Calculated properties

formula & space group & functional & calculated E$_{g}$ [eV] \\
\hline
InAl$_{4}$P$_{2}$As$_{3}$ & #44 & DFT-LDA & 0.93 \\
NbW$_{2}$Mo$_{4}$ & #12 & GGA-PBEsol & 0.00 \\
NaBaVF$_{6}$ & #149 & DFT-LDA & 0.00 \\
CrPt$_{4}$Au$_{3}$ & #139 & r²SCAN & 0.00 \\